[ωB97M-V//PBE0-D3(BJ)] the gas-phase reaction CuCp(NH3) → CuCp + NH3 (remark: this method missed its lab check): Gibbs energy of reaction at 500 K and 1 bar = 74 kJ/mol, Gibbs energy of reaction at 700 K and 1 bar = 47 kJ/mol